## MgZn2Te3 in #119, neutral Mg antisite on the Zn site, 30-atom cell, from the pure elements
r²SCAN results
defect formation energy: -0.95 eV

## TaNiGa in #216, neutral Ga vacancy, 24-atom cell
PBEsol results
cell spin magnetic moment: 1.023 μB
largest atomic spin magnetic moment: 0.105 μB